When Na₂ZnSiSe₄ [I4̄2m] is calculated with PET-MAD-S 1.6 (machine-learned potential) (remark: without LO-TO splitting), the maximum zone-center phonon frequency (no LO-TO splitting) is 425 cm^-1.

We ran DFT-LDA on Fe₂PtMnNi₄ [P4/mmm] (remark: without LO-TO splitting) and found that its maximum zone-center phonon frequency (no LO-TO splitting) is 285 cm^-1.

When RuRhNiCo [Cmm2] is calculated with PET-OMat-S (machine-learned potential) (remark: without LO-TO splitting), the maximum zone-center phonon frequency (no LO-TO splitting) is 247 cm^-1.

When Mg₂CdZnO₄ [P3m1] (+2.4% (0001) biaxial strain) is calculated with r2SCAN meta-GGA (remark: without LO-TO splitting), the maximum zone-center phonon frequency (no LO-TO splitting) is 604 cm^-1.